## gas-phase reaction SbEt3 + NH3 → SbEt2(NH2) + C2H6
transition-state theory on r²SCAN-D4//PBE0-D3(BJ) results
remark: not checked against measurements; the barrier from the reactants' complex may be much higher
log10 of the rate per molecule in s⁻¹ under 100 Pa of the co-reactant (200 °C): -17.6
log10 of the rate per molecule in s⁻¹ under 100 Pa of the co-reactant (300 °C): -14.0
log10 of the rate per molecule in s⁻¹ under 100 Pa of the co-reactant (400 °C): -11.5

## Al-doped ferroelectric HfO₂ (Pca21, 12.5% cation substitution, 3.12% of O sites vacant for charge compensation) with dopants filling adjacent (001) cation planes one after another, zero stress, Hf₂₈Al₄O₆₂ supercell, single domain, axis 1 ∥ long axis, axis 3 ∥ P (fluorite reference)
HSE06 hybrid DFT results
remark: not checked against measurements
piezoelectric constant d33,f of a clamped film (along c): -4.63 pm/V

## gas-phase reaction GeCl₂(OH)⁻ → GeCl₂⁻ + OH
ωB97M-V//ωB97X-D3(BJ) results
remark: not checked against measurements
dissociation energy at 0 K: 4.28 eV

## MFM capacitor at V = 0 (film: Pca21 Hf₀.₅Zr₀.₅O₂ (001), both electrodes: Mo (110)), abrupt-interface single-domain slab with 8 cation planes, ordered cation arrangement, -2% equibiaxial strain, film lattice imposed in plane on bcc Mo, zero of polarization at cubic fluorite
LDA on r²SCAN+rVV10 geometries results
remark: the same calculation in HSE06 missed its lab check
electron barrier (interface that the polarization points away from): 1.53 eV
electron barrier (interface that the polarization points toward): 1.60 eV
hole barrier (interface that the polarization points away from): 2.45 eV
hole barrier (interface that the polarization points toward): 2.38 eV

## monoclinic HfO₂, vacancy-F pair (V_O–F_O), first O site 4-coordinate by Hf, mean 2.20 Å, second O site 3-coordinate by Hf, mean 2.08 Å, spin-only moments 1 μB (charge 0) and 0 μB (charge -1)
DD-r²SCAN results
transition level above valence band (0/-1): 5.92 eV
transition level below conduction band (0/-1): 0.66 eV

## P-3m1 Pt2Al3(01-12) with a flat, clean surface, in-plane cell area 151 Å²
PBEsol + SOC + Boltzmann transport results
remark: the same calculation in r2SCAN missed its lab check on pure metals
diffuseness 1 - p of electron scattering (share of drift momentum lost, 0 if specular): 0.544
added resistivity times thickness per surface of a thick film (averaged over current directions): 16.23 μΩ cm nm
added resistivity times thickness per surface of a thick film (current along [2-1-10]): 2.62 μΩ cm nm
added resistivity times thickness per surface of a thick film (current along [01-1-1]): 30.18 μΩ cm nm
diffuseness 1 - p of electron scattering (share of drift momentum lost, 0 if specular) (before relaxation): 0.523
added resistivity times thickness per surface of a thick film (if it were fully diffuse): 29.85 μΩ cm nm

## an antiparallel bilayer of SnSe2 on HfSe2 in AbC AcB stacking, sites lettered from the bottom, anions in capitals, strained to a common lattice
r²SCAN+rVV10 results
remark: not checked against measurements
valence band maximum relative to the vacuum above (at Γ): -5.974 eV
share of the valence band maximum on layer 1 from the bottom: 99 %
share of the valence band maximum on layer 2 from the bottom: 1 %
conduction band minimum relative to the vacuum above (at M): -5.202 eV
share of the conduction band minimum on layer 1 from the bottom: 2 %
share of the conduction band minimum on layer 2 from the bottom: 98 %

## gas-phase dissociative electron attachment e⁻ + Al(C5Me5) → Al⁻ + C5Me5
B2GP-PLYP-D3(BJ)//ωB97X-D3(BJ) results
remark: not checked against measurements
thermochemical threshold energy at 0 K: 3.55 eV

## a Ga vacancy near the interface of Al2O3 on GaN(0001), 0.8 Å into the GaN from interface 1, the Ga face, (0001), of GaN against Al2O3, at a site bonded to 3 N + 1 O, Fermi level at the VBM of GaN, against α-Ga
HSE06 hybrid DFT results
remark: one site in one model; includes a wider rearrangement of the stack; not converged with the cell's size; a hybrid's energy for a metal is a doubtful reference; not checked against measurements
formation energy (charge -2): 10.19 eV
formation energy (charge -3): 12.37 eV

## uncoated Cu₂O(111) substrate, ordered monolayer of the carboxylic acid C9H18O2 (R-COOH → RCOO* + H*, R = octyl, H* on a surface anion)
BEEF-vdW on rev-vdW-DF2 geometries results
remark: not checked against measurements; a non-stoichiometric surface may be more stable; a small difference, which magnifies errors; at one density or more, not every molecule is bonded to the surface; at one density or more, protons moved, so the layer isn't quite the equation's product; at one density or more, includes a rearrangement of the surface
reaction energy per added molecule (on going from 3.23 to 4.84 per nm², negative if favourable): -0.8 eV

## gaseous W(NtBu)2, name: bis(tert-butylimido)tungsten
ωB97M-V without VV10//ωB97X-D3(BJ) results
remark: not checked against measurements; spin-contaminated
mean static electronic polarizability: 26.8 Å³

## MoSe₂/WSe₂/MoSe₂ trilayer with a 3R-type lower interface and a 2H-type upper interface (AbA BcB CbC), stacking written from the bottom layer up, anion sites capitalized, lattice mismatch fully accommodated by strain
r²SCAN+rVV10 results
remark: not checked against measurements
share of the conduction band minimum on layer 2 from the bottom: 0.00 %
share of the conduction band minimum on layer 3 from the bottom: 0.00 %

## β-ZrF4(100) with one added ZrF4 unit, reaction Zr(Me2amd)* + 3 F* → ZrF3(Me2amd)(g) (Me2amd = N,N'-dimethylacetamidinate) at the added Zr atom (originally bonded to 6 F), 1.54 nm² cell
r²SCAN+rVV10 results
remark: not checked against measurements
desorption energy of the etch product: 2.81 eV

## β-Ga2O3 in C2/m, interstitial Au, in the lowest form on its migration path
r2SCAN meta-GGA results
remark: not checked against measurements
lowest principal value of the elastic dipole (positive if it expands the crystal) (charge +1, Fermi level at the valence band top): 15.8 eV
middle principal value of the elastic dipole (positive if it expands the crystal) (charge +1, Fermi level at the valence band top): 22.4 eV
highest principal value of the elastic dipole (positive if it expands the crystal) (charge +1, Fermi level at the valence band top): 25.5 eV

## Si(001)-2×1 without spectator adsorbates, band of the Si-H stretch of SiH bonded to three Si (one mode per cell) at the reacting site after the step SiH2* → SiH* + H* (bridging neighbouring atoms of two dimers in one row (Si and Ge)), 2.4 nm² surface cell
r²SCAN+rVV10 results
remark: the product may have lower forms
mean length of the stretching bonds: 1.492 Å
Cartesian force constant between the bond's two atoms (along the bond): 16.1 eV/Å²

## GaN, Pt-for-Ga substitution, charge 0, spin 3/2, about C3v symmetry, nucleus: Ga with 4 N at 1.93 to 1.95 Å, 3.21 Å from the atom with the most spin, mean of 6 alike
DD-PBE0 on HSE06 geometries results
quadrupole coupling eQVzz/h of ⁶⁹Ga: -4.43 MHz
net spin on the atom (in its Voronoi cell): 0.010 electrons

## pristine Cu(111), C atom (in C5CrO5; bonded to O and Cr, and to Cu of the surface; one of 4 alike) of reacted Cr(CO)6 (split into C5CrO5 (on Cu) and CO (on Cu)), coverage 1.14 × 10¹⁴ cm⁻²
r²SCAN on r²SCAN+rVV10 geometries results
remark: other products may be lower
Bader charge of C (ground state): 0.81 e
Bader charge of C (with the core hole, counting its charge): 0.19 e
adsorbate's gain of Bader electrons with the core hole (which overstates the charge transfer): 0.88

## 5-layer stack of H-MoTe2 in AbA BcB CaC AbA BcB stacking, stacking sequence read from the bottom up, capital letters denote anions
HSE06 on r²SCAN+rVV10 geometries results
remark: not checked against measurements
valence band maximum relative to the vacuum above (at K): -5.208 eV
share of the valence band maximum on layer 1 from the bottom: 0.00 %
share of the valence band maximum on layer 2 from the bottom: 0.00 %
share of the valence band maximum on layer 3 from the bottom: 0.00 %
share of the valence band maximum on layer 4 from the bottom: 1 %
share of the valence band maximum on layer 5 from the bottom: 99 %

## α-AlF3(11-20), reaction Al* + F* + CH4(g) → Al(CH3)* + HF(g) at a top Al atom (originally bonded to 5 F), 1.39 nm² cell
rev-vdW-DF2//r²SCAN+rVV10 results
remark: not checked against measurements
reaction energy of the ligand's uptake: 1.75 eV

## amorphous SiO₂ surface with an OH density of 4.1 nm⁻², reaction O-SiH(NMe2)2* + H2O → O-SiH(NMe2)(OH)* + HNMe2 (co-reactant's ligand exchange; following O-H* + SiH(NMe2)3 → O-SiH(NMe2)2* + HNMe2; the grafted Si is bonded to one O of the surface), 1.45 nm² supercell
transition-state theory on RPBE//r²SCAN+rVV10 results
remark: r2SCAN+rVV10 missed its lab check on barriers; a higher saddle may lie on the way; one patch of a glass that a learned potential made
log10 of the rate of crossing the barrier in s⁻¹ (from the gas at 1 Torr, per free site, 100 °C): -0.4
log10 of the rate of crossing the barrier in s⁻¹ (from the gas at 1 Torr, per free site, 200 °C): 0.3
log10 of the rate of crossing the barrier in s⁻¹ (from the gas at 1 Torr, per free site, 300 °C): 0.8
log10 of the rate of crossing the barrier in s⁻¹ (from the gas at 1 Torr, per free site, 400 °C): 1.2

## gaseous AsO2(OH), name: hydroxodioxoarsenic
B2GP-PLYP-D3(BJ)//ωB97X-D3(BJ) results
remark: not checked against measurements
vertical ionization energy: 12.20 eV
adiabatic ionization energy: 11.59 eV
vertical electron affinity: 0.86 eV
adiabatic electron affinity: 2.32 eV
anion vertical detachment energy: 3.34 eV

## cubic Nb in Im3̄m, free-standing (110) slab, 3.05 nm thick,, thickness 13 ML, temperature 300 K, current direction [001]
PBEsol on rescaled r²SCAN geometries results
remark: not checked against measurements
ballistic conductance per width (Fermi level shifted by -0.2 eV): 75.2 G₀/nm
ballistic conductance per width (Fermi level shifted by -0.1 eV): 73.7 G₀/nm
ballistic conductance per width (Fermi level shifted by +0.1 eV): 64.3 G₀/nm
ballistic conductance per width (Fermi level shifted by +0.2 eV): 58.9 G₀/nm

## β-N₄Si₃ in P6₃/m, vacancy-P pair (V_N–P_Si), charge -1, spin 1/2, on the N site with 3 Si at a mean 1.74 Å, about C1 symmetry, nucleus: N with 3 Si at 1.72 to 1.81 Å, 3.3 Å from the atom with the most spin
HSE06 hybrid DFT results
remark: this charge is never the stable one
principal ¹⁴N hyperfine value (smallest in size): 29.9 MHz
principal ¹⁴N hyperfine value (middle in size): 30.3 MHz
principal ¹⁴N hyperfine value (largest in size): 34.8 MHz
core-polarization part of the isotropic ¹⁴N hyperfine coupling: -0.80 MHz

## aqueous SiF₃-OSi(OH)₃ + F⁻ reaction (Si–O cleavage, SiO₂ cluster model), explicit solvation by 3 further H2O, 1 mol dm⁻³ etchant, by an associative mechanism
r²SCAN-D4/SMD//B3LYP-D4 results
remark: this method missed its lab check
Gibbs energy of the reactant complex relative to the separated reactants (25 °C): 4.4 kJ/mol
Gibbs energy of the first intermediate relative to the separated reactants (adduct, 25 °C): -45.5 kJ/mol
Gibbs energy of the second transition state relative to the separated reactants (Si-O forms, 25 °C): -17.1 kJ/mol
Gibbs energy of the second intermediate relative to the separated reactants (adduct, 25 °C): -35.2 kJ/mol
Gibbs energy of the third transition state relative to the separated reactants (3 H transfers, 25 °C): -13.9 kJ/mol
Gibbs energy of the third intermediate relative to the separated reactants (adduct, 25 °C): -17.2 kJ/mol